compound, case, functional, remark, electron optical mass parallel to c for the rigid-band host at equal carrier concentration [m₀], optical effective mass normal to c of the undoped host at the same electron density in the rigid-band approximation [m₀]
"I-substituted 2H-MoSe₂ (P63/mmc, 6.25% of the Se sublattice, 2.0×10²¹ dopants/cm³)", "non-SOC calculation, bulk layered phase, ordered array of charge-neutral dopants, undoped lattice constants from r2SCAN+rVV10", TASK on r2SCAN+rVV10 geometries, the same calculation in HSE06 missed its lab check, 1.29, 0.747
InGaZnO4 (R3m) with Zr on 4% of the In sites (4.9×10²⁰ cm⁻³), "crystal with Ga and Zn in separate layers, periodic array of neutral dopants, at the undoped r2SCAN lattice, no spin-orbit coupling", TASK on r2SCAN geometries, the same calculation in HSE06 missed its lab check, 0.376, 0.366